crystal & space group & case & theory & remark & electron work function [eV] \\
\hline
TaFePt$_{2}$(100) surface & I4/mmm, no. 139 & 3.8 Å film & r²SCAN & doubtful & 4.89 \\
La$_{3}$CoBi(100) surface & I4/mcm, no. 140 & 14.9 Å film & GGA-PBEsol & - & 2.36 \\
CrAs$_{2}$(100) surface & C2/m, no. 12 & 15.3 Å film & GGA-PBEsol & - & 4.59 \\
MgV2Ir3 & P4/mmm & (101) surface, 8.2 Å film & HISS & - & 4.30 \\
Ta$_{4}$In(001) surface & I4/m, no. 87 & 3.5 Å film & r2SCAN+SOC & - & 3.47 \\
Ti$_{3}$AgTe$_{6}$(11$\bar{2}$0) surface & R$\bar{3}$, no. 148 & 6.6 Å film & r²SCAN & - & 4.81 \\
Ir$_{2}$AuZn$_{3}$(110) surface & P4/mmm, no. 123 & 4.4 Å film & WC & - & 4.88 \\
Y$_{3}$ZnGa$_{2}$(110) surface & P4/mmm, no. 123 & 9.9 Å film & GGA-PBEsol & - & 3.59 \\